DFT results

When triclinic B$_2$GeO$_3$S$_3$Zr [No. 1] is calculated with r²SCAN, the lowest ω$_{opt}$(Γ) (< 0 if imaginary) is 63.16 cm^-1, the ε$_∞$ (isotropic average) is 4.996 and the orientationally averaged refractive index in the long-wavelength limit is 2.235.